Compound & Symmetry & Case & Method & Remark & Result \\
\hline
reaction of aqueous Mn(HO2)2(H2O)4 with HO2⁻ to form Mn(HO2)3(H2O)3⁻ and H2O & - & ligand, in any protonation state: peroxide & PBE0-D3(BJ)/SMD//B3LYP-D4 with no outer waters & the same calculation in ωB97M-V/SMD missed its lab check; the method's mean absolute error on like measurements is 8.8 log units & common logarithm of the equilibrium binding constant at 25 °C 5.5 \\
intermediate of the gas-phase reaction WCl5 + Si(NH2)4 → W(NHSi(NH2)3)Cl4 + HCl & - & doublet, whose only reacting bonds are the old H-N and the new W-N; second reactant: a molecular model of an amino group; surface modeled: silicon nitride & r2SCAN-D4//ωB97X-D3(BJ) (ωB97X-V for some structures) & not checked against measurements; strong spin-orbit coupling is left out & ΔH_298 with respect to the isolated reactants -42.3 kJ/mol \\
bare RuAl(110) & - & I atom (in ISi; bonded to Si) of reacted SiI4 (split into ISi (on Ru) and 3 × I (on Ru)), coverage 1.00 per nm² & RPBE ΔSCF on r2SCAN+rVV10 geometries & not checked against measurements; other products may be lower; a charge-transfer final state, so the main line may lie higher & I 3d5/2 core-level shift (CLS) from I bound to Si in gas-phase SiI4 after conversion to the vacuum scale by adding the adsorbate-free surface's work function -2.18 eV \\
amorphous Al2O3 with 7.2 F per nm² & - & surface Al atom (bonded to F and 3 O; 1.6 Å below the adsorbate-free surface's top heavy atom) beside intact adsorbed aniline, coverage 0.90 per nm² & r2SCAN ΔSCF on r2SCAN+rVV10 geometries & its lab check passed, but had no case like this; one small patch, and a learned potential made the glass; the surface is metastable, as it has a lower form; a bond of the surface opens & ΔE_B(Al 2p3/2) relative to the substrate line -0.07 eV; Al 2p3/2 initial-state shift vs. the substrate line -0.49 eV; final-state term of ΔE_B(Al 2p3/2) relative to the substrate peak 0.42 eV \\
gaseous Hf(NMe2)2(OiPr) & - & name: bis(dimethylamido)(isopropoxo)hafnium & binary-encounter-Bethe (BEB) theory on Hartree-Fock orbitals with an ωB97M-V threshold & not checked against measurements; Hartree-Fock's electronic state may differ from DFT's & σ_ion (total, electron impact, 8 eV) 0.775 Å²; σ_ion (total, electron impact, 10 eV) 1.54 Å²; σ_ion (total, electron impact, 12 eV) 2.61 Å²; σ_ion (total, electron impact, 15 eV) 4.98 Å²; σ_ion (total, electron impact, 20 eV) 11.0 Å²; σ_ion (total, electron impact, 30 eV) 20.1 Å² \\
bixbyite In2O3 & No. 206 & Au on the In site, indium site of S6 point symmetry, charge q = +2, scattering from mobile carriers omitted, [defect] = 1 × 10²⁶ m⁻³ & HSE06 (partly with r2SCAN force constants) + T-matrix and Boltzmann transport & the same calculation in r2SCAN missed its lab check on dopants that give free carriers; the defect's scattering is probably a little low & lattice thermal conductivity at 300 K with a boundary scattering length of 20 nm 3.54 W m-1 K-1; lattice thermal conductivity at 300 K with a boundary scattering length of 100 nm 5.73 W m-1 K-1; lattice thermal conductivity at 300 K with a boundary scattering length of 1000 nm 9.42 W m-1 K-1 \\
amorphous InGaZnO4 & - & reaction Zn-O + H2O → Zn-OH + H-O of one molecule with one Zn-O bond, lowest found in a search over such bonds & PBE0-D3(BJ) on r2SCAN+rVV10 geometries & barely checked against measurements; a learned potential made the glass; probably about 0.2 eV too low, to judge by coupled cluster on molecules; the search is unsure in glasses with a metal; the molecule may have easier ways to react; the attacked bond doesn't fully break & reaction barrier measured from the free molecule and the empty glass -0.02 eV \\
methylated amorphous SiO2 with 2.8 Si-CH3/nm² and 1.4 OH/nm² (model of SiOCH) & - & reaction O-H* + SiH4 → O-SiH3* + H2, 1.45 nm² supercell & r2SCAN+rVV10 & one patch of a glass that a learned potential made; the slab may have a lower form & H-H separation at the saddle point (bond formed in the reaction) 1.19 angstrom; Si–O separation at the saddle point for the bond that forms 1.89 angstrom; O–H separation at the saddle point for the bond that breaks 1.10 angstrom; Si–H separation at the saddle point for the bond that breaks 1.70 angstrom; lower bound on the magnitude of the imaginary vibrational frequency at the transition state 1075 1/cm; ΔZPE‡ relative to the separated reactants -0.04 eV \\
wurtzite GaN & No. 186 & W on the Ga site, q = +3 & PBEsol & from a small supercell, whose images affect the defect strongly & minimum principal value of the onsite force-constant tensor Φ_ii of the tungsten atom 43.7 eV/Å²; intermediate principal value of the onsite force-constant tensor Φ_ii of the tungsten atom 47.5 eV/Å²; on-site force constant of W along the stiffest direction 47.5 eV/Å² \\
hydrogen interstitial (H_i) in amorphous Ga-Zn oxide with Ga:Zn = 5:1 & - & -1 charge state, H–Ga bond length 1.55 Å, shortest H···O distance 2.36 Å & r²SCAN & a learned potential made the glass; this method's wavenumbers just missed their lab check & harmonic ν_max of H 1917 1/cm; QTAIM charge of H -0.40 e \\
cleavage of the V–O bond by H3PO4 in water for the VO(OH)2-OVO(OH)2 cluster model of V2O5 & - & with 3 extra explicit water molecules and 1 M etchant, route where the new group first attaches to the metal & PBE0-D3(BJ)/SMD//B3LYP-D4 & this method missed its lab check; includes the metal's uptake of water; the metal may hold too few waters; forms with a further bridge, which can be much lower, were left out & reactant-complex free energy at 25 °C, referenced to the free reactants 16.8 kJ/mol; G(TS1) − G(separated reactants) for V–O formation at 25 °C 41.0 kJ/mol; relative free energy ΔG of IM1 at 25 °C (bond still intact, new ligand other than water at the metal centre, separated reactants taken as zero) -11.1 kJ/mol; relative Gibbs energy ΔG of INT2 (bond uncleaved, incoming non-water group bound to the metal, 25 °C, separated reactants as zero) 36.3 kJ/mol; ΔG‡ for V-O bond cleavage via TS3 measured from the separated reactants at 25 °C 46.3 kJ/mol; G(product complex) − G(separated reactants) at 25 °C 17.7 kJ/mol \\
surface Si vacancy on Si/Y-terminated YSi(001) (CrB structure) & - & ideal bulk termination & PBEsol & not checked against measurements; this ideal face wouldn't be stable in equilibrium & ΔE_f^eff vs. stoichiometric bulk at 300 °C 0.96 eV \\
thermal ALD of Ru on Ru(0001) from RuOF4, then CH3OH & - & doses: 10 Pa for 2 s then 100 Pa for 10 s, with 5 s purges & a mean-field microkinetic model on r2SCAN+rVV10//rev-vdW-DF2 (worse than guessing on published processes) & this model missed its lab check; no growth of Ru; that may be false, as this functional puts deposition too far uphill & net growth per cycle of ruthenium at a deposition temperature of 100 °C 0.00 atoms/nm² \\
amorphous multicomponent oxide with In, Ga and Zn cations in a mole ratio of 2:1:2 & - & O atom (bonded to 1 In, 1 Ga and 2 Zn; 2.81 Å from the defect) at an O vacancy holding one H (charge -1; as H on metal; the missing O was bonded to 1 In, 1 Ga and 1 Zn; nearest metals Ga at 1.8 Å, Zn at 2.0 Å, In at 2.5 Å, Zn at 3.0 Å and Zn at 3.3 Å) & r²SCAN & not checked against measurements; a learned potential made the glass; it may ionize in a larger cell; metals trap two of the electrons, and in HSE06 such forms are almost never as stable as charge +1; includes a lasting rearrangement of the glass; without the cell's charged background, about 0.2 eV higher per unit of positive charge; with the core hole its sign may differ & initial-state ΔBE(O 1s) vs. the O mean in the defect-free film 0.66 eV; defect-induced initial-state shift in the O 1s binding energy of the same atom 0.45 eV \\
Ir on Pt's site beside a vacancy of S in free-standing monolayer 1T-PtS2 & - & - & r2SCAN+rVV10+SOC & such values missed their lab check & trap level E_t − E_v (-/2-) 2.79 eV; trap depth E_c − E_t (-/2-) -0.77 eV; (-1/-2) charge transition level relative to the vacuum level -3.81 eV \\
gas-phase ion-pair formation e⁻ + GaMeF2 → GaF2⁻ + CH3⁺ + e⁻ & - & - & PBE0-D3(BJ)//ωB97X-D3(BJ) & not checked against measurements & 0 K thermochemical limit for the reaction 10.43 eV \\
Ti + Cl dissociation channel of the isolated TiCl molecule & - & - & r2SCAN-D4//ωB97X-D3(BJ) & not checked against measurements; a ground state's spin is unsure & BDE(0 K) 5.15 eV \\
SiO2 on Si0.75Ge0.25(110) strained to Si & - & O atom (bonded to 2 Si at 1.60 to 1.61 Å with an angle of 166°; 2.5 Å from the defect's centre; 0.4 Å into the amorphous SiO2 from the interface) at interstitial O (charge 0; 0.3 Å into the Si0.75Ge0.25 from the interface) in a stack & PBEsol ΔSCF on HSE06 geometries & atoms' shifts narrowly missed their lab check; one small model of the interface & oxygen 1s binding energy minus its average over the interior of the amorphous SiO2 lacking the defect -0.80 eV; O 1s ΔBE (initial-state part, ref. mean BE inside a-SiO2 without the defect) 0.03 eV; O 1s binding energy shift arising from final-state effects, relative to the average line inside the amorphous SiO2 in the absence of the defect -0.83 eV \\
gaseous GeS2 & - & name: germanium disulfide & ωB97M-V without VV10//ωB97X-D3(BJ) & - & magnitude of the dipole moment 0.00 D \\
first transition state in the aqueous cleavage of the Si-O bond of Si(OH)2-O in the ring Si(OH)2O(Si(OH)2O)2 (a cluster model of strained SiO2) by HF2⁻ & - & 3 further explicit waters, etchant at 1 mol/L, associative path; at this point: Si-F forms & ωB97M-V/SMD//B3LYP-D4 & - & Wiberg bond order between the central Si and the leaving O 0.65; IAO-derived charge of the silicon center 1.92 e; IAO charge on the leaving O -1.03 e; Si-F WBO (bond being formed) 0.18 \\
N2 adsorbed on bare Cu2O(111) & - & coverage 0.81 per nm², intact & rev-vdW-DF2//r2SCAN+rVV10 & distant slab atoms move, so it may depend on the cell's size; the surface is metastable, as it has a lower form & adsorbate binding energy E_b (more negative = stronger binding) -0.68 eV \\
clean tungsten (110) surface & - & MoCl5 adsorbed on a full inhibitor layer of p-toluidine (bound by toluidine → C7H8N* + ½ H2; 2.0 per nm²), supercell area 1.48 nm², p_gas = 10 Pa & transition-state theory on r2SCAN+rVV10 & not checked against measurements; each molecule is taken to wait as the bound ion; the adsorbed precursor is ionized, so this holds only at about one per cell; with estimated vibrations & log₁₀ of the equilibrium fractional surface coverage of the undissociated molecule at 400 °C, reactions excluded 0.0 \\
the reactant complex of the gas-phase protolysis Al(CH3)2Cl + (CH3)2NNH2 → Al(CH3N(CH3)NH)(CH3)2 + HCl & - & singlet & ωB97M-V//ωB97X-D3(BJ) & not checked against measurements & ΔH_298 with respect to the isolated reactants -132.3 kJ/mol \\
reaction Ti(N(CH3)2)(Cp)* → Ti(N(CH3)2)* + (Cp)* on N/Ti-terminated TiN(100) & - & - & harmonic transition-state theory on optB88-vdW//rev-vdW-DF2 & the same calculation in rev-vdW-DF2 missed its lab check on barriers & lg(k_fwd/s⁻¹) at 200 °C -13.1; lg(k_fwd/s⁻¹) at 300 °C -8.4; lg(k_fwd/s⁻¹) at 400 °C -5.1; base-10 logarithm of the per-site reverse rate constant in s⁻¹ at 300 °C and unit coverages 7.9 \\